Calculated properties

lutetium iron germanide LuFe4Ge2 (P42/mnm, tetragonal), (100) face, 10.5 Å thick by WC -> electronic density of states near the Fermi level (within about 0.2 eV) 0.758 states/eV per atom, spin polarization around the Fermi energy -6.28 %, max. atomic spin moment m_s 2.276 Bohr magnetons
tantalum rhenium silicide TaReSi (P-62m, hexagonal) by r2SCAN+SOC -> electronic density of states near the Fermi level (within about 0.2 eV) 0.602 states/eV per atom